r2SCAN predicts that Sc₂PdGa₈ intermetallic (space group P4/mmm) has a L* (CIELAB colour) of 84, a CIE 1976 a* coordinate of -1, a CIELAB b* of 0.00 and a C* value in CIELAB color space of 1.
r2SCAN predicts that TiRuC (space group P-62m) has a L* (CIELAB colour) of 79, a CIE 1976 a* coordinate of -2, a CIELAB b* of 2 and a C* value in CIELAB color space of 2.
r2SCAN gives LaSc₄Ga₅ intermetallic (space group P4/mmm) a L* (CIELAB colour) of 80, a CIE 1976 a* coordinate of 0.00, a CIELAB b* of 0.00 and a C* value in CIELAB color space of 0.00.
r2SCAN predicts that Y₂ScZn₃ intermetallic (space group P3̄m1) has a L* (CIELAB colour) of 75, a CIE 1976 a* coordinate of -1, a CIELAB b* of 2 and a C* value in CIELAB color space of 2.
r²SCAN+rVV10 gives AuSn₄Te₅ (gold tin telluride) (space group I4/mmm) a L* (CIELAB colour) of 89, a CIE 1976 a* coordinate of 1, a CIELAB b* of 4 and a C* value in CIELAB color space of 4.
r2SCAN gives Ag₂Au₅Zn₅ intermetallic (space group C2/m) a L* (CIELAB colour) of 89, a CIE 1976 a* coordinate of 1, a CIELAB b* of 4 and a C* value in CIELAB color space of 4.
r2SCAN predicts that FePt4Ag (space group P4/mmm) has a L* (CIELAB colour) of 86, a CIE 1976 a* coordinate of 0.00, a CIELAB b* of 3 and a C* value in CIELAB color space of 3.
r2SCAN gives Ni₇GaSi₂ (nickel gallium silicide) (space group I4/mmm) a L* (CIELAB colour) of 82, a CIE 1976 a* coordinate of 0.00, a CIELAB b* of 9 and a C* value in CIELAB color space of 9.
r2SCAN gives Au8ZnSn2 (space group C2/m) a L* (CIELAB colour) of 89, a CIE 1976 a* coordinate of 0.00, a CIELAB b* of 7 and a C* value in CIELAB color space of 7.
r2SCAN predicts that SrLaPd₁₀ intermetallic (space group Pmmm) has a L* (CIELAB colour) of 81, a CIE 1976 a* coordinate of -1, a CIELAB b* of 4 and a C* value in CIELAB color space of 4.
r2SCAN predicts that ScCrRh2 (space group P4/mmm) has a L* (CIELAB colour) of 80, a CIE 1976 a* coordinate of -3, a CIELAB b* of 8 and a C* value in CIELAB color space of 8.
r2SCAN gives Y₂FeIr₄B₄ (yttrium iron iridium boride) (space group Fmmm) a L* (CIELAB colour) of 77, a CIE 1976 a* coordinate of 1, a CIELAB b* of 3 and a C* value in CIELAB color space of 3.
r²SCAN+rVV10 predicts that CaLa₃Y₂Se₆ (calcium lanthanum yttrium selenide) (space group C2/m) has a L* (CIELAB colour) of 59, a CIE 1976 a* coordinate of 0.00, a CIELAB b* of 34 and a C* value in CIELAB color space of 34.
r2SCAN predicts that HfMn4Al8 (space group I4/mmm) has a L* (CIELAB colour) of 75, a CIE 1976 a* coordinate of 3, a CIELAB b* of 2 and a C* value in CIELAB color space of 3.
r2SCAN gives Ca2Rh4SbAs3 (space group P-4m2) a L* (CIELAB colour) of 75, a CIE 1976 a* coordinate of 2, a CIELAB b* of 10 and a C* value in CIELAB color space of 10.
r2SCAN predicts that Ca₂CuSi₂ (calcium copper silicide) (space group C2/m) has a L* (CIELAB colour) of 72, a CIE 1976 a* coordinate of 0.00, a CIELAB b* of -3 and a C* value in CIELAB color space of 3.